Calculated properties

Task: estimate the BEEF-vdW on rescaled rev-vdW-DF2 geometries result for silicon ingress at the (111) face of rhodium (1.8 Si atoms/nm², from its most stable site on the surface to that 2.15 to 4.3 Å deep) (remark: not checked against measurements; the saddle leads to a state with a displaced host atom).
Answer: overall activation energy (no ZPE) 2.64 eV

Task: estimate the RPBE on rescaled rev-vdW-DF2 geometries result for H diffusion away from the bulk at the Al-terminated Al3Ta(110) surface (1.4 H atoms/nm², from its most stable site 2.15 to 5 Å deep to that up to 2.15 Å deep) (remark: not checked against measurements).
Answer: overall activation energy (no ZPE) 0.34 eV

Q: What does r2SCAN+rVV10 give for the etch step (*O)3SiF + HF(g) + H2O(g) → (*O)2SiF2 + *OH + H2O(g) (HF breaking the Si-O back bond, with H2O as the proton's relay; biaxially strained by -4%) on α-cristobalite SiO2(101) with 4.9 single silanols per nm² (1.50 nm² cell) (remark: this method missed its lab check on barriers; a better way to the gas may need less)?
A: The overall E_a (max. rise from any state to a later one, incl. desorption) is 1.46 eV.

Q: What does RPBE on rescaled rev-vdW-DF2 geometries give for nitrogen ingress at the (100) face of molybdenum (the most weakly bound atom of an adsorbed layer of 5.0 N atoms/nm² (4 per cell), with the others left on the surface, from its most stable site on the surface to that up to 2.15 Å deep) (remark: not checked against measurements)?
A: The overall activation energy (no ZPE) is 2.37 eV.

Q: What does RPBE on rescaled rev-vdW-DF2 geometries give for N migration toward the interior of NiAl at its Al/Ni-terminated (110) facet (the most weakly bound atom of an adsorbed layer of 10.0 N atoms/nm² (7 per cell), with the others left on the surface, from its most stable site up to 2.15 Å deep to that 2.15 to 4.3 Å deep) (remark: not checked against measurements; the layer reconstructs the surface, and other reconstructions may be lower)?
A: The overall activation energy (no ZPE) is 0.32 eV.

Q: What does RPBE//r2SCAN+rVV10 give for the etch step *RuCl2 + *Cl → RuCl3(g) (the Ru is an adatom, and takes Cl from the terrace) on (110) RuAl with 4.0 Cl nm⁻² on its terrace (1.00 nm² cell) (remark: not checked against measurements; its electronic state is in doubt; r2SCAN+rVV10's magnetism here may be an artefact; the open-shell product is less sure)?
A: The overall activation barrier including product desorption (maximum energy increase from any state to a subsequent one) is 3.29 eV.

Q: What does rev-vdW-DF2//r2SCAN+rVV10 give for the ligand transfer F* + AlCl(CH3)2 → CH3* + AlFCl(CH3), which hands CH3 to a top Ti atom (originally bonded to 4 O and 2 F) on fluorinated anatase TiO2(101) at an F density of 10.3 per nm² (1.16 nm² cell) (remark: r2SCAN+rVV10 missed its lab check on barriers; a higher saddle may lie on the way; a more strongly bound state lies off this path; the path was followed in a higher electronic state)?
A: The overall activation barrier including product desorption (maximum energy increase from any state to a subsequent one) is 0.71 eV.

Q: What does rev-vdW-DF2 give for outward diffusion of F at the Si-terminated C49-TiSi2(021) surface (axes a < c < b, 1.2 F atoms/nm², from its most stable site up to 2.37 Å deep to that on the surface) (remark: not checked against measurements; the real surface would probably be partly covered by its own adatoms; a host atom moved far off its site; metastable, as a structure with a displaced host atom lies lower)?
A: The overall activation energy (no ZPE) is 0.31 eV, the ZPE-corrected barrier minus uncorrected barrier is -0.01 eV and the pre-exponential factor at 300 °C is 4.9e+12 s⁻¹.

Task: estimate the rev-vdW-DF2 result for nitrogen diffusion from below toward the W(110) surface (the most weakly bound atom of an adsorbed layer of 10.5 N atoms/nm² (6 per cell), with the others left on the surface, from its most stable site up to 2.15 Å deep to that on the surface) (remark: not checked against measurements; the saddle leads to a state with another adatom moved).
Answer: overall activation energy (no ZPE) 1.24 eV, ZPE-corrected barrier minus uncorrected barrier -0.02 eV and pre-exponential factor at 300 °C 7.4e+12 s⁻¹

Q: What does RPBE on rescaled rev-vdW-DF2 geometries give for outward N diffusion at the (0001) facet of ferromagnetic Co (the most weakly bound atom of an adsorbed layer of 4.2 N atoms/nm² (2 per cell), with the others left on the surface, from its most stable site 2.15 to 4.3 Å deep to that up to 2.15 Å deep) (remark: not checked against measurements)?
A: The overall activation energy (no ZPE) is 1.32 eV.